Computed values

With r2SCAN+rVV10, we obtain for corundum-type V₂O₃ (+1% biaxial strain in the (11-20) plane) a reflectance at 589 nm of 13.09 %, a refractive index at 589 nm of 1.755, an extinction coefficient at 589 nm of 0.698, a refractive index at 193 nm of 2.667 and an extinction coefficient at 193 nm of 1.092.
Calculations on Ga₇AlS₈ (P3m1) (+1% biaxial strain in the (0001) plane) with rVV10 yield a hole mass (harmonic mean over directions) of 0.373 m_e, an energy relative to the unstrained cell of 1.757 meV/atom and a mean in-plane stress, positive in tension of 1.237 GPa.
With DFT (r2SCAN), we obtain for BaSnZrTiO₆ (P4mm) (-2.25% biaxial strain in the (001) plane, other dimensions held) (remark: doubtful) a mean electron effective mass of 0.83 m_e.
With PET-OMat-S (machine-learned potential), we obtain for Cu₂ZnSiSSe₃ (Cm) a shear modulus (Hill average) of 30.54 GPa, a Young's modulus (Hill average) of 79.59 GPa, a Poisson's ratio (Hill average) of 0.303, a longitudinal speed of sound in a polycrystal of 4.710 km/s, a transverse speed of sound in a polycrystal of 2.504 km/s and an elastic Debye temperature of 302.6 K.
With DFT-PBEsol, we obtain for Mn₅Co₆Ge (Immm) (+2% uniaxial strain along [001]) a volume of 11.3 Å³/atom.
Calculations on Cd3S2Se (P63mc) with DFT-PBEsol yield a calculated band gap of 0.68 eV.
Calculations on Ge₅Si₇C₄ (Pm) (+1% uniaxial strain along [001]) with DFT-PBEsol yield a calculated band gap of 0.00 eV.
Calculations on Y₂TeS (P6₃/mmc) with DFT (r2SCAN) yield a formation energy of -1.98 eV/atom.
With DFT-PBEsol, we obtain for Pb2SnZnTe4 (R-3m) a density of states within about 0.2 eV of the Fermi level of 0.091 states/eV per atom.
With MACE-MPA-0 (machine-learned potential), we obtain for MnPt14Sn (P4/mmm) (remark: without LO-TO splitting) a highest zone-center phonon frequency of 186 cm-1.
With DFT-PBEsol, we obtain for CuGa₄MnSe₈ (R3m) (+3% biaxial strain in the (0001) plane) a lattice constant a of 7.700 Å, a lattice constant c of 17.83 Å, a density of 5.601 g/cm³, a mean distance to the nearest neighbour of 2.478 Å, a shortest distance from Se to its first shell of neighbours of 2.383 Å and a longest distance from Se to its first shell of neighbours of 2.672 Å.
Calculations on Bi₃SbSe₂Te₄ (Pm) (+2% biaxial strain in the (010) plane) with r2SCAN+D3(BJ) yield an energy relative to the unstrained cell of 4.564 meV/atom and a mean in-plane stress, positive in tension of 1.085 GPa.
Calculations on Te₂Se (P6₃mc) with HSE06+D3 yield a calculated smallest direct gap of 0.923 eV.
With PET-OMat-S (machine-learned potential), we obtain for RhCu₅ (R32) (remark: without LO-TO splitting) a highest zone-center phonon frequency of 247 cm-1.
With TM, we obtain for Na₃CrH₆ (C2/m) a largest spin moment on one atom of 2.867 μB.
With MACE-MPA-0 (machine-learned potential), we obtain for Ca₆NAsBi₂ (Fm3̄m) a formation energy of -0.99 eV/atom.